{"compound": "bare, smooth B20-PtAl (110) facet ending in an aluminum layer", "system": "terminated with the top layer 0.65 Å above the next (Al/Pt) layer, (1×1) surface cell", "method": "PBEsol + SOC + Boltzmann transport", "remark": "the same calculation in r2SCAN missed its lab check on pure metals; leaves out conduction by topological surface states", "diffuseness 1 - p of electron scattering (share of drift momentum lost, 0 if specular)": 0.381, "added resistivity times thickness per surface of a thick film (averaged over current directions) [μΩ cm nm]": 27.09, "added resistivity times thickness per surface of a thick film (current along [001]) [μΩ cm nm]": 19.95, "added resistivity times thickness per surface of a thick film (current along [1-10]) [μΩ cm nm]": 34.19, "diffuseness 1 - p of electron scattering (share of drift momentum lost, 0 if specular) (before relaxation)": 0.380, "added resistivity times thickness per surface of a thick film (if it were fully diffuse) [μΩ cm nm]": 71.03}
{"compound": "bcc W(110) with one adsorbed W atom per cell", "system": "in-plane cell area 114 Å²", "method": "r²SCAN + Boltzmann transport", "remark": "this method missed its lab check", "diffuseness 1 - p of electron scattering (share of drift momentum lost, 0 if specular)": 0.363, "added resistivity times thickness per surface of a thick film (averaged over current directions) [μΩ cm nm]": 5.27, "added resistivity times thickness per surface of a thick film (current along [001]) [μΩ cm nm]": 6.65, "added resistivity times thickness per surface of a thick film (current along [1-10]) [μΩ cm nm]": 3.90, "diffuse-scattering cross-section per defect [Å²]": 36.6, "rise in resistivity times thickness over the clean surface's, scaled to one defect per nm² [μΩ cm nm]": 5.32}
{"compound": "Si-terminated C11b WSi2(101) with a flat, clean surface", "system": "cut with its top layer 0.98 Å above the next (Si) layer, primitive surface cell", "method": "LAK + Boltzmann transport", "remark": "the same calculation in r2SCAN missed its lab check on pure metals", "diffuseness 1 - p of electron scattering (share of drift momentum lost, 0 if specular)": 0.464, "added resistivity times thickness per surface of a thick film (averaged over current directions) [μΩ cm nm]": 48.72, "added resistivity times thickness per surface of a thick film (current along [010]) [μΩ cm nm]": 4.51, "added resistivity times thickness per surface of a thick film (current along [10-1]) [μΩ cm nm]": 92.34, "diffuseness 1 - p of electron scattering (share of drift momentum lost, 0 if specular) (before relaxation)": 0.462, "added resistivity times thickness per surface of a thick film (if it were fully diffuse) [μΩ cm nm]": 105.01}
{"compound": "Mo/Si-terminated A15 Mo3Si(100) with a flat, clean surface", "system": "95 Å² surface cell", "method": "LAK + Boltzmann transport", "remark": "the same calculation in r2SCAN missed its lab check on pure metals", "diffuseness 1 - p of electron scattering (share of drift momentum lost, 0 if specular)": 0.100, "added resistivity times thickness per surface of a thick film (averaged over current directions) [μΩ cm nm]": 2.01, "added resistivity times thickness per surface of a thick film (current along the less resistive of two perpendicular surface axes) [μΩ cm nm]": 1.73, "added resistivity times thickness per surface of a thick film (current along the more resistive of two perpendicular surface axes) [μΩ cm nm]": 2.29, "diffuseness 1 - p of electron scattering (share of drift momentum lost, 0 if specular) (before relaxation)": 0.119, "added resistivity times thickness per surface of a thick film (if it were fully diffuse) [μΩ cm nm]": 20.15}
{"compound": "L12 Al3Lu(111) under a thin melt-quenched TiN layer", "system": "layer of 43 atoms per nm², mean of 2 samples, 120 Å² surface cell", "method": "r²SCAN + Boltzmann transport", "remark": "this method missed its lab check on pure metals; a learned potential made the layer; so thin a layer can crystallize, which makes the result depend on the cell", "diffuseness 1 - p of electron scattering (share of drift momentum lost, 0 if specular)": 0.817, "added resistivity times thickness per surface of a thick film [μΩ cm nm]": 17.93}
{"compound": "D022 Al3Hf(112) with one adsorbed Cl atom per cell", "system": "116 Å² surface cell", "method": "PBEsol + Boltzmann transport", "remark": "the same calculation in r2SCAN missed its lab check on pure metals", "diffuseness 1 - p of electron scattering (share of drift momentum lost, 0 if specular)": 0.850, "added resistivity times thickness per surface of a thick film (averaged over current directions) [μΩ cm nm]": 22.48, "added resistivity times thickness per surface of a thick film (current along [11-1]) [μΩ cm nm]": 27.58, "added resistivity times thickness per surface of a thick film (current along [1-10]) [μΩ cm nm]": 17.38, "diffuse-scattering cross-section per defect [Å²]": 16.0, "rise in resistivity times thickness over the clean surface's, scaled to one defect per nm² [μΩ cm nm]": 4.22}
{"compound": "CsCl-type RuAl(110) with one surface Ru vacancy per cell", "system": "101 Å² surface cell", "method": "LAK + Boltzmann transport", "remark": "the same calculation in r2SCAN missed its lab check on pure metals", "diffuseness 1 - p of electron scattering (share of drift momentum lost, 0 if specular)": 0.657, "added resistivity times thickness per surface of a thick film (averaged over current directions) [μΩ cm nm]": 7.19, "added resistivity times thickness per surface of a thick film (current along [001]) [μΩ cm nm]": 3.06, "added resistivity times thickness per surface of a thick film (current along [1-10]) [μΩ cm nm]": 11.33, "diffuse-scattering cross-section per defect [Å²]": 25.1, "rise in resistivity times thickness over the clean surface's, scaled to one defect per nm² [μΩ cm nm]": 2.74}
{"compound": "Al-terminated θ-CuAl2(100) roughened by 0.5 monolayer of its own atoms on random lattice sites", "system": "average of 2 samples, as-cut top layer 1.09 Å above the next (Al) layer, surface cell area 115 Å²", "method": "LAK + Boltzmann transport", "remark": "the same calculation in r2SCAN missed its lab check on pure metals; the bare face reconstructs in this cell", "diffuseness 1 - p of electron scattering (share of drift momentum lost, 0 if specular)": 0.769, "added resistivity times thickness per surface of a thick film (averaged over current directions) [μΩ cm nm]": 11.44, "added resistivity times thickness per surface of a thick film (current along [001]) [μΩ cm nm]": 10.27, "added resistivity times thickness per surface of a thick film (current along [010]) [μΩ cm nm]": 12.62}
{"compound": "D513 Cu2Al3(11-20) under a thin melt-quenched TiN layer", "system": "layer with 44 atoms nm⁻², mean of 2 structures, cell cross-section 142 Å²", "method": "LAK + Boltzmann transport", "remark": "the same calculation in r2SCAN missed its lab check on pure metals; a learned potential made the layer; so thin a layer can crystallize, which makes the result depend on the cell; a wider cell would probably scatter more", "diffuseness 1 - p of electron scattering (share of drift momentum lost, 0 if specular)": 0.829, "added resistivity times thickness per surface of a thick film (averaged over current directions) [μΩ cm nm]": 23.56, "added resistivity times thickness per surface of a thick film (current along [0001]) [μΩ cm nm]": 28.13, "added resistivity times thickness per surface of a thick film (current along [1-100]) [μΩ cm nm]": 18.97}
{"compound": "L12 Al3Lu(111) roughened by a half-monolayer strip of its own atoms between two straight steps", "system": "steps about 15.3 Å apart, 180 Å² surface cell", "method": "PBEsol + Boltzmann transport", "remark": "the same calculation in r2SCAN missed its lab check on pure metals", "diffuseness 1 - p of electron scattering (share of drift momentum lost, 0 if specular)": 0.645, "added resistivity times thickness per surface of a thick film (averaged over current directions) [μΩ cm nm]": 13.67, "added resistivity times thickness per surface of a thick film (current along [10-1], parallel to the steps) [μΩ cm nm]": 11.42, "added resistivity times thickness per surface of a thick film (current along [1-21], across the steps) [μΩ cm nm]": 15.81}
{"compound": "Al-terminated D023 Al3Zr(001) with a flat, clean surface", "system": "cut with its top layer 2.14 Å above the next (Al/Zr) layer, primitive surface cell", "method": "LAK + Boltzmann transport", "remark": "the same calculation in r2SCAN missed its lab check on pure metals", "diffuseness 1 - p of electron scattering (share of drift momentum lost, 0 if specular)": 0.054, "added resistivity times thickness per surface of a thick film [μΩ cm nm]": 1.35, "diffuseness 1 - p of electron scattering (share of drift momentum lost, 0 if specular) (before relaxation)": 0.047, "added resistivity times thickness per surface of a thick film (if it were fully diffuse) [μΩ cm nm]": 24.90}
{"compound": "face-centered cubic Rh(100) coated with a thin melt-quenched SiO₂ film", "system": "layer with 39 atoms nm⁻², mean of 2 structures, cell cross-section 116 Å²", "method": "r²SCAN + Boltzmann transport", "remark": "this method missed its lab check; a learned potential made the layer", "diffuseness 1 - p of electron scattering (share of drift momentum lost, 0 if specular)": 0.844, "added resistivity times thickness per surface of a thick film [μΩ cm nm]": 5.62}
{"compound": "face-centered cubic Cu(100) coated with a thin melt-quenched TaN film", "system": "layer with 45 atoms nm⁻², mean of 2 structures, cell cross-section 102 Å²", "method": "r²SCAN + Boltzmann transport", "remark": "this method missed its lab check; a learned potential made the layer", "diffuseness 1 - p of electron scattering (share of drift momentum lost, 0 if specular)": 1.022, "added resistivity times thickness per surface of a thick film [μΩ cm nm]": 11.66}
{"compound": "ideal flat HfAl(001) surface in the CrB-type phase, free of adsorbates", "system": "1×1 lateral periodicity", "method": "PBEsol + Boltzmann transport", "remark": "the same calculation in r2SCAN missed its lab check on pure metals", "diffuseness 1 - p of electron scattering (share of drift momentum lost, 0 if specular)": 0.058, "added resistivity times thickness per surface of a thick film (averaged over current directions) [μΩ cm nm]": 1.32, "added resistivity times thickness per surface of a thick film (current along [100]) [μΩ cm nm]": 0.45, "added resistivity times thickness per surface of a thick film (current along [010]) [μΩ cm nm]": 2.19, "diffuseness 1 - p of electron scattering (share of drift momentum lost, 0 if specular) (before relaxation)": 0.090, "added resistivity times thickness per surface of a thick film (if it were fully diffuse) [μΩ cm nm]": 22.77}
{"compound": "bcc Mo(110) with one adsorbed Cl atom per cell", "system": "112 Å² surface cell", "method": "PBEsol + Boltzmann transport", "remark": "the same calculation in r2SCAN missed its lab check", "diffuseness 1 - p of electron scattering (share of drift momentum lost, 0 if specular)": 0.288, "added resistivity times thickness per surface of a thick film (averaged over current directions) [μΩ cm nm]": 2.95, "added resistivity times thickness per surface of a thick film (current along [001]) [μΩ cm nm]": 3.16, "added resistivity times thickness per surface of a thick film (current along [1-10]) [μΩ cm nm]": 2.75, "diffuse-scattering cross-section per defect [Å²]": 20.2, "rise in resistivity times thickness over the clean surface's, scaled to one defect per nm² [μΩ cm nm]": 2.07}
{"compound": "Pnma Rh2Si(010) with one adsorbed H atom per cell", "system": "in-plane cell area 80 Å²", "method": "LAK + Boltzmann transport", "remark": "the same calculation in r2SCAN missed its lab check on pure metals; a wider cell would probably scatter more", "diffuseness 1 - p of electron scattering (share of drift momentum lost, 0 if specular)": 0.548, "added resistivity times thickness per surface of a thick film (averaged over current directions) [μΩ cm nm]": 13.12, "added resistivity times thickness per surface of a thick film (current along [100]) [μΩ cm nm]": 17.75, "added resistivity times thickness per surface of a thick film (current along [001]) [μΩ cm nm]": 8.49, "diffuse-scattering cross-section per defect [Å²]": 7.1, "rise in resistivity times thickness over the clean surface's, scaled to one defect per nm² [μΩ cm nm]": 1.69}
{"compound": "Cl-adsorbed OsAl(110) surface in the CsCl structure, 1 Cl atom per cell", "system": "in-plane cell area 102 Å²", "method": "LAK + Boltzmann transport", "remark": "the same calculation in r2SCAN missed its lab check on pure metals; the bare face reconstructs in this cell", "diffuseness 1 - p of electron scattering (share of drift momentum lost, 0 if specular)": 0.673, "added resistivity times thickness per surface of a thick film (averaged over current directions) [μΩ cm nm]": 7.46, "added resistivity times thickness per surface of a thick film (current along [001]) [μΩ cm nm]": 3.64, "added resistivity times thickness per surface of a thick film (current along [1-10]) [μΩ cm nm]": 11.28, "diffuse-scattering cross-section per defect [Å²]": 11.9, "rise in resistivity times thickness over the clean surface's, scaled to one defect per nm² [μΩ cm nm]": 1.32}
{"compound": "IrAl (CsCl-type) (100) plane, Ir-terminated, no roughness or adsorbates", "system": "1×1 lateral periodicity", "method": "PBEsol + SOC + Boltzmann transport", "remark": "the same calculation in r2SCAN missed its lab check on pure metals", "diffuseness 1 - p of electron scattering (share of drift momentum lost, 0 if specular)": 0.030, "added resistivity times thickness per surface of a thick film [μΩ cm nm]": 1.53, "diffuseness 1 - p of electron scattering (share of drift momentum lost, 0 if specular) (before relaxation)": 0.031, "added resistivity times thickness per surface of a thick film (if it were fully diffuse) [μΩ cm nm]": 50.92}
{"compound": "Si-terminated (111) surface of fluorite NiSi₂ after random deposition of 7.3 N atoms/nm² and annealing", "system": "average of 2 samples, as-cut top layer 0.78 Å above the next (Ni) layer, surface cell area 151 Å²", "method": "LAK + Boltzmann transport", "remark": "the same calculation in r2SCAN missed its lab check on pure metals", "diffuseness 1 - p of electron scattering (share of drift momentum lost, 0 if specular)": 0.709, "added resistivity times thickness per surface of a thick film [μΩ cm nm]": 22.20}
{"compound": "CsCl-type ScAl(110) with one adsorbed H atom per cell", "system": "128 Å² surface cell", "method": "LAK + Boltzmann transport", "remark": "the same calculation in r2SCAN missed its lab check on pure metals; the bare face reconstructs in this cell", "diffuseness 1 - p of electron scattering (share of drift momentum lost, 0 if specular)": 0.114, "added resistivity times thickness per surface of a thick film (averaged over current directions) [μΩ cm nm]": 4.38, "added resistivity times thickness per surface of a thick film (current along [001]) [μΩ cm nm]": 3.66, "added resistivity times thickness per surface of a thick film (current along [1-10]) [μΩ cm nm]": 5.09, "diffuse-scattering cross-section per defect [Å²]": 9.6, "rise in resistivity times thickness over the clean surface's, scaled to one defect per nm² [μΩ cm nm]": 3.71}
{"compound": "hcp Ru(10-12) with a flat, clean surface", "system": "cut with its top layer 0.53 Å above the next, primitive surface cell", "method": "LAK + Boltzmann transport", "remark": "the same calculation in r2SCAN missed its lab check", "diffuseness 1 - p of electron scattering (share of drift momentum lost, 0 if specular)": 0.772, "added resistivity times thickness per surface of a thick film (averaged over current directions) [μΩ cm nm]": 7.66, "added resistivity times thickness per surface of a thick film (current along [1-210]) [μΩ cm nm]": 3.89, "added resistivity times thickness per surface of a thick film (current along [10-1-1]) [μΩ cm nm]": 11.43, "diffuseness 1 - p of electron scattering (share of drift momentum lost, 0 if specular) (before relaxation)": 0.725, "added resistivity times thickness per surface of a thick film (if it were fully diffuse) [μΩ cm nm]": 9.92}
{"compound": "D019 Al3Y(0001) under a thin melt-quenched TiN layer", "system": "layer with 44 atoms nm⁻², mean of 2 structures, cell cross-section 137 Å²", "method": "PBEsol + Boltzmann transport", "remark": "the same calculation in r2SCAN missed its lab check on pure metals; a learned potential made the layer; so thin a layer can crystallize, which makes the result depend on the cell", "diffuseness 1 - p of electron scattering (share of drift momentum lost, 0 if specular)": 0.730, "added resistivity times thickness per surface of a thick film [μΩ cm nm]": 44.49}
{"compound": "C54 TiSi2(001) with a flat, clean surface", "system": "primitive surface cell, with a the shortest axis and c the longest", "method": "PBEsol + Boltzmann transport", "remark": "the same calculation in r2SCAN missed its lab check on pure metals; the bare face reconstructs in a wider cell", "diffuseness 1 - p of electron scattering (share of drift momentum lost, 0 if specular)": 0.096, "added resistivity times thickness per surface of a thick film (averaged over current directions) [μΩ cm nm]": 1.59, "added resistivity times thickness per surface of a thick film (current along [100]) [μΩ cm nm]": 1.07, "added resistivity times thickness per surface of a thick film (current along [010]) [μΩ cm nm]": 2.11, "diffuseness 1 - p of electron scattering (share of drift momentum lost, 0 if specular) (before relaxation)": 0.085, "added resistivity times thickness per surface of a thick film (if it were fully diffuse) [μΩ cm nm]": 16.49}
{"compound": "fcc Ir(100) roughened by 0.5 monolayer of its own atoms on random lattice sites", "system": "mean of 2 samples, 118 Å² surface cell", "method": "PBEsol + Boltzmann transport", "remark": "the same calculation in r2SCAN missed its lab check", "diffuseness 1 - p of electron scattering (share of drift momentum lost, 0 if specular)": 0.841, "added resistivity times thickness per surface of a thick film [μΩ cm nm]": 6.18}
{"compound": "thin Ta layer, melted and quenched, on top of an fcc-Ir(111) surface", "system": "layer with 26 atoms nm⁻², mean of 2 structures, cell cross-section 102 Å²", "method": "LAK + Boltzmann transport", "remark": "the same calculation in r2SCAN missed its lab check; a learned potential made the layer; so thin a layer can crystallize, which makes the result depend on the cell", "diffuseness 1 - p of electron scattering (share of drift momentum lost, 0 if specular)": 0.721, "added resistivity times thickness per surface of a thick film [μΩ cm nm]": 4.27}
{"compound": "fcc Cu(111) after random deposition of 7.9 F atoms per nm² and a subsequent anneal", "system": "averaged over 2 configurations, surface cell area 89 Å²", "method": "PBEsol + Boltzmann transport", "remark": "the same calculation in r2SCAN missed its lab check", "diffuseness 1 - p of electron scattering (share of drift momentum lost, 0 if specular)": 0.567, "added resistivity times thickness per surface of a thick film [μΩ cm nm]": 6.55}
{"compound": "fcc Al(100) under a thin melt-quenched TiN layer", "system": "layer of 44 atoms per nm², mean of 2 samples, 128 Å² surface cell", "method": "LAK + Boltzmann transport", "remark": "the same calculation in r2SCAN missed its lab check; a learned potential made the layer; so thin a layer can crystallize, which makes the result depend on the cell", "diffuseness 1 - p of electron scattering (share of drift momentum lost, 0 if specular)": 0.886, "added resistivity times thickness per surface of a thick film [μΩ cm nm]": 10.26}
{"compound": "Si-terminated fluorite CoSi2(100) with 15.9 O atoms per nm², deposited at random and annealed", "system": "mean of 2 samples, 113 Å² surface cell", "method": "r²SCAN + Boltzmann transport", "remark": "this method missed its lab check on pure metals; the bare face reconstructs in this cell", "diffuseness 1 - p of electron scattering (share of drift momentum lost, 0 if specular)": 0.788, "added resistivity times thickness per surface of a thick film [μΩ cm nm]": 12.90}
{"compound": "Al-terminated D022 Al3Ta(001) with a flat, clean surface", "system": "1×1 lateral periodicity", "method": "PBEsol + SOC + Boltzmann transport", "remark": "the same calculation in r2SCAN missed its lab check on pure metals", "diffuseness 1 - p of electron scattering (share of drift momentum lost, 0 if specular)": 0.053, "added resistivity times thickness per surface of a thick film [μΩ cm nm]": 5.23, "diffuseness 1 - p of electron scattering (share of drift momentum lost, 0 if specular) (before relaxation)": 0.036, "added resistivity times thickness per surface of a thick film (if it were fully diffuse) [μΩ cm nm]": 98.78}
{"compound": "Al-terminated D513 Cu2Al3(0001) with a flat, clean surface", "system": "cut with its top layer 0.95 Å above the next (Cu) layer, primitive surface cell", "method": "r²SCAN + Boltzmann transport", "remark": "this method missed its lab check on pure metals", "diffuseness 1 - p of electron scattering (share of drift momentum lost, 0 if specular)": 0.512, "added resistivity times thickness per surface of a thick film [μΩ cm nm]": 14.61, "diffuseness 1 - p of electron scattering (share of drift momentum lost, 0 if specular) (before relaxation)": 0.512, "added resistivity times thickness per surface of a thick film (if it were fully diffuse) [μΩ cm nm]": 28.51}
{"compound": "TiSi (FeB-type) (100) plane, Ti-terminated, no roughness or adsorbates", "system": "(Si) subsurface layer 0.86 Å below the top layer as cut, p(1×1) cell", "method": "LAK + Boltzmann transport", "remark": "the same calculation in r2SCAN missed its lab check on pure metals", "diffuseness 1 - p of electron scattering (share of drift momentum lost, 0 if specular)": 0.263, "added resistivity times thickness per surface of a thick film (averaged over current directions) [μΩ cm nm]": 15.14, "added resistivity times thickness per surface of a thick film (current along [010]) [μΩ cm nm]": 16.53, "added resistivity times thickness per surface of a thick film (current along [001]) [μΩ cm nm]": 13.75, "diffuseness 1 - p of electron scattering (share of drift momentum lost, 0 if specular) (before relaxation)": 0.241, "added resistivity times thickness per surface of a thick film (if it were fully diffuse) [μΩ cm nm]": 57.61}
{"compound": "thin melt-and-quench SiO₂ overlayer on the (111) surface of bcc Mo", "system": "layer with 39 atoms nm⁻², mean of 2 structures, cell cross-section 155 Å²", "method": "LAK + Boltzmann transport", "remark": "the same calculation in r2SCAN missed its lab check; a learned potential made the layer", "diffuseness 1 - p of electron scattering (share of drift momentum lost, 0 if specular)": 0.873, "added resistivity times thickness per surface of a thick film [μΩ cm nm]": 10.38}